When Fe4Pt5V (P4/mmm) is calculated with DFT (PBEsol), the magnetization M is 1.2 μB per atom.
We ran PBEsol+D4 on a (100)-oriented PSU surface (P4/nmm) (5.6 Å thick film) and found that its magnetization M is 0.7 μB per atom.
We ran r2SCAN meta-GGA on Fe3MnNi2Pt6 (C2/m) (remark: not the ground state) and found that its magnetization M is 1.6 μB per atom.
We ran HSE06 hybrid DFT on a (11-20)-oriented O6PbRuTe surface (P312) (10.5 Å thick film) and found that its magnetization M is 0.1 μB per atom.
We ran r2SCAN meta-GGA on Al3Co3Ta2 (P-4m2) and found that its magnetization M is 0.6 μB per atom.
When Co2Pd3Ni (P3m1) is calculated with r2SCAN meta-GGA, the magnetization M is 0.9 μB per atom.
We ran r2SCAN meta-GGA on a (110)-oriented CrIrSiV surface (F-43m) (8.2 Å thick film) (remark: doubtful) and found that its magnetization M is 0.3 μB per atom.
When CdI2-type Br2V is calculated with HISS (remark: not the ground state), the magnetization M is 1.0 μB per atom.